DFT results

Q: What does DFT-r2SCAN give for a free-standing 0.68 nm thick (11-20) film of Ru (P63/mmc) (5 atomic layers, with 5 O atoms/nm² adsorbed in an ordered layer on the top face, 300 K, current along [0001]) (remark: not checked against measurements; magnetic here, unlike the bulk, perhaps spuriously; functionals differ widely on its moments)?
A: The ballistic conductance per width is 7.13 G₀/nm, the ballistic conductance per cross-sectional area is 0.815 ×10¹⁵ S/m², the ratio to the bulk's ballistic conductance per area is 0.485, the ratio to the bulk's conductivity (at the same constant relaxation time) is 0.205, the share of the ballistic conductance in the majority spin channel is 50 % and the ratio to the clean film's ballistic conductance (along the same crystal direction) is 0.735.

Task: estimate the PBEsol + non-self-consistent spin-orbit coupling on rescaled r²SCAN geometries result for a freestanding 0.93-nm-thick (010)-oriented thin film of RhSi (#62) (6-atomic-layer film with current flowing along [001] at 300 K) (remark: not checked against measurements).
Answer: ballistic conductance per width (Fermi level shifted by -0.2 eV) 2.83 G₀/nm, ballistic conductance per width (Fermi level shifted by -0.1 eV) 2.20 G₀/nm, ballistic conductance per width (Fermi level shifted by +0.1 eV) 2.26 G₀/nm and ballistic conductance per width (Fermi level shifted by +0.2 eV) 2.58 G₀/nm

Q: What does DFT-r2SCAN give for a freestanding 0.4-nm-thick (001)-oriented thin film of Mo2N (#141) (6-layer slab, 300 K, transport along the lower-conductance in-plane ⟨100⟩ direction) (remark: not checked against measurements)?
A: The ballistic conductance per width (Fermi level shifted by -0.1 eV) is 1.29 G₀/nm.

Task: estimate the DFT-r2SCAN result for a freestanding 1.75-nm-thick (100)-oriented thin film of CoSi (#198) (32-atomic-layer slab, both sides Co/Si-terminated and cleaved 0.87 Å above the next Co/Si plane, top side covered by an ordered F overlayer (5.2 atoms nm⁻²), at 300 K, current parallel to the more conductive in-plane <100> axis) (remark: not checked against measurements; magnetic here, unlike the bulk, perhaps spuriously; functionals differ widely on its moments).
Answer: ballistic conductance per width 3.97 G₀/nm, ballistic conductance per cross-sectional area 0.175 ×10¹⁵ S/m², ratio to the bulk's ballistic conductance per area 2.67, ratio to the bulk's conductivity (at the same constant relaxation time) 2.87, share of the ballistic conductance in the majority spin channel 53 % and ratio to the clean film's ballistic conductance (along the same crystal direction) 0.899

Q: What does RPBE on rescaled r²SCAN geometries give for a free-standing 0.62 nm thick (010) film of TiSi2 (Fddd) (with a the shortest axis and c the longest, 9 atomic layers, both faces Si-terminated and cut 0.72 Å above the next Ti layer, with 4.9 H atoms/nm² adsorbed in an ordered layer on the top face, 300 K, current along [100]) (remark: not checked against measurements)?
A: The ballistic conductance per width (Fermi level shifted by -0.2 eV) is 2.88 G₀/nm, the ballistic conductance per width (Fermi level shifted by -0.1 eV) is 2.45 G₀/nm, the ballistic conductance per width (Fermi level shifted by +0.1 eV) is 2.98 G₀/nm and the ballistic conductance per width (Fermi level shifted by +0.2 eV) is 4.73 G₀/nm.

Q: What does RPBE on rescaled r²SCAN geometries give for a freestanding 0.7-nm-thick (112)-oriented thin film of Al3Hf (#139) (D0₂₂ (tI8) phase, 3-atomic-layer film, temperature 300 K, current flowing along [11-1]) (remark: not checked against measurements)?
A: The ballistic conductance per width (Fermi level shifted by -0.2 eV) is 4.21 G₀/nm, the ballistic conductance per width (Fermi level shifted by -0.1 eV) is 4.28 G₀/nm, the ballistic conductance per width (Fermi level shifted by +0.1 eV) is 3.98 G₀/nm and the ballistic conductance per width (Fermi level shifted by +0.2 eV) is 4.54 G₀/nm.

Q: What does PBEsol on rescaled r²SCAN geometries give for a free-standing 0.49 nm thick (100) film of Ni2Si (Pnma) (12 atomic layers, both faces Ni-terminated and cut 0.63 Å above the next Ni layer, 300 K, current along [001]) (remark: not checked against measurements)?
A: The ballistic conductance per width is 4.74 G₀/nm, the ballistic conductance per cross-sectional area is 0.746 ×10¹⁵ S/m², the ratio to the bulk's ballistic conductance per area is 1.22 and the ratio to the bulk's conductivity (at the same constant relaxation time) is 0.883.

Task: estimate the RPBE on rescaled r²SCAN geometries result for a freestanding 2.4-nm-thick (111)-oriented thin film of Al2Sc (#227) (21 atomic layers thick, terminated on each side by Al 1.64 Å above the next Sc plane before relaxation, current in the [10-1] direction at 300 K) (remark: not checked against measurements).
Answer: ballistic conductance per width 13.6 G₀/nm, ballistic conductance per cross-sectional area 0.435 ×10¹⁵ S/m², ratio to the bulk's ballistic conductance per area 0.816 and ratio to the bulk's conductivity (at the same constant relaxation time) 0.634

Task: estimate the PBEsol + non-self-consistent spin-orbit coupling on rescaled r²SCAN geometries result for a freestanding 2.9-nm-thick (100)-oriented thin film of TaC (#225) (13-atomic-layer film with current flowing along [001] at 300 K) (remark: not checked against measurements).
Answer: ballistic conductance per width 33.5 G₀/nm, ballistic conductance per cross-sectional area 0.900 ×10¹⁵ S/m², ratio to the bulk's ballistic conductance per area 0.950 and ratio to the bulk's conductivity (at the same constant relaxation time) 0.848

Task: estimate the DFT-r2SCAN result for a free-standing 1.16 nm thick (110) film of Ta2Si (I4/mcm) (11 atomic layers, both faces Ta-terminated and cut 0.75 Å above the next Si layer, 300 K, current along [001]) (remark: not checked against measurements).
Answer: ballistic conductance per width (Fermi level shifted by -0.2 eV) 9.23 G₀/nm, ballistic conductance per width (Fermi level shifted by -0.1 eV) 9.90 G₀/nm, ballistic conductance per width (Fermi level shifted by +0.1 eV) 9.73 G₀/nm and ballistic conductance per width (Fermi level shifted by +0.2 eV) 9.51 G₀/nm

Q: What does DFT-r2SCAN give for a freestanding 1.19-nm-thick (101)-oriented thin film of MoSi2 (#139) (12-atomic-layer slab, both surfaces Si-terminated, unrelaxed spacing of 0.99 Å to the subsurface Mo layer, ordered H adlayer (7.4 atoms/nm²) on the top surface, T = 300 K, transport along [1-1-1]) (remark: not checked against measurements)?
A: The ballistic conductance per width (Fermi level shifted by -0.2 eV) is 3.80 G₀/nm, the ballistic conductance per width (Fermi level shifted by -0.1 eV) is 4.26 G₀/nm, the ballistic conductance per width (Fermi level shifted by +0.1 eV) is 4.04 G₀/nm and the ballistic conductance per width (Fermi level shifted by +0.2 eV) is 4.08 G₀/nm.

Q: What does PBEsol on rescaled r²SCAN geometries give for a freestanding 1.12-nm-thick (0001)-oriented thin film of Re (#194) (5-atomic-layer film with current flowing along [1-100] at 300 K) (remark: not checked against measurements)?
A: The ballistic conductance per width is 18.9 G₀/nm, the ballistic conductance per cross-sectional area is 1.31 ×10¹⁵ S/m², the ratio to the bulk's ballistic conductance per area is 1.14 and the ratio to the bulk's conductivity (at the same constant relaxation time) is 1.29.

Task: estimate the PBEsol on rescaled r²SCAN geometries result for a freestanding 2-nm-thick (101)-oriented thin film of Al3Zr (#139) (D0_23 structure, 41-layer slab, both surfaces Al-terminated, cut plane 0.49 Å above the next Al layer, T = 300 K, current along [1-1-1]) (remark: not checked against measurements).
Answer: ballistic conductance per width 5.85 G₀/nm, ballistic conductance per cross-sectional area 0.228 ×10¹⁵ S/m², ratio to the bulk's ballistic conductance per area 0.723 and ratio to the bulk's conductivity (at the same constant relaxation time) 0.301

Task: estimate the RPBE on rescaled r²SCAN geometries result for a freestanding 0.84-nm-thick (100)-oriented thin film of Cu3Al (#59) (a shorter than b, 4 atomic layers, 300 K, current along [010]) (remark: not checked against measurements).
Answer: ballistic conductance per width 9.75 G₀/nm, ballistic conductance per cross-sectional area 0.882 ×10¹⁵ S/m², ratio to the bulk's ballistic conductance per area 0.925 and ratio to the bulk's conductivity (at the same constant relaxation time) 0.854

Task: estimate the DFT-r2SCAN result for a freestanding 0.64-nm-thick (100)-oriented thin film of W2N (#141) (3-atomic-layer film with current flowing along [010] at 300 K) (remark: not checked against measurements).
Answer: ballistic conductance per width (Fermi level shifted by -0.2 eV) 4.94 G₀/nm, ballistic conductance per width (Fermi level shifted by -0.1 eV) 5.60 G₀/nm, ballistic conductance per width (Fermi level shifted by +0.1 eV) 5.12 G₀/nm and ballistic conductance per width (Fermi level shifted by +0.2 eV) 5.63 G₀/nm

Task: estimate the RPBE on rescaled r²SCAN geometries result for a free-standing 1.42 nm thick (100) film of Mo3Al (Pm-3n) (11 atomic layers, both faces Al/Mo-terminated, 300 K, current along the less conductive in-plane <100> axis) (remark: not checked against measurements).
Answer: ballistic conductance per width (Fermi level shifted by -0.2 eV) 9.01 G₀/nm, ballistic conductance per width (Fermi level shifted by -0.1 eV) 10.1 G₀/nm, ballistic conductance per width (Fermi level shifted by +0.1 eV) 10.5 G₀/nm and ballistic conductance per width (Fermi level shifted by +0.2 eV) 11.2 G₀/nm